Simulation summary

r²SCAN+U linear response, Monte Carlo predicts that Cs3Co2O5 (Pm) (transition: Curie) has a Curie temperature from linear response of 312 K.
PBE linear response, Monte Carlo predicts that Heusler Co2MnSb (Fm-3m, no. 225) (transition: Curie) has a Curie temperature from linear response of 1018 K.
r²SCAN linear response, Monte Carlo gives Fe7Pt (Im-3m) (transition: Curie) a Curie temperature from linear response of 1796 K.
r²SCAN linear response, Monte Carlo predicts that CoFe3Lu2 (R-3m, no. 166) (transition: Curie) has a Curie temperature from linear response of 1332 K.
r²SCAN linear response, Monte Carlo predicts that alpha-manganese arsenide (transition: Curie) has a Curie temperature from linear response of 713 K. As measured, it has a Curie temperature of 310 K (NiAs structure).
r²SCAN linear response, Monte Carlo gives half-Heusler NiSbV (transition: Curie) a Curie temperature from linear response of 708 K.
r²SCAN linear response, Monte Carlo predicts that Na3CuFeO4 (C2221) (transition: Curie) has a Curie temperature from linear response of 295 K.
PBE+U linear response, Monte Carlo predicts that manganese(II) selenide (P-43m, no. 215) (transition: Curie) has a Curie temperature from linear response of 348 K. As measured, MnSe (β, F-43m) has a Curie temperature of 42.3 K (2D thin layers).
r²SCAN linear response, Monte Carlo predicts that K2CoI2Br2 (P-4) (transition: Curie) has a Curie temperature from linear response of 1.0 K.
PBE linear response, Monte Carlo gives Fe3Pt (R-3m) (transition: Curie) a Curie temperature from linear response of 1183 K. Experimentally, Fe3Pt (phase not stated) has a Curie temperature of 80 °C (Invar alloy, 75Fe-25Pt, cubic).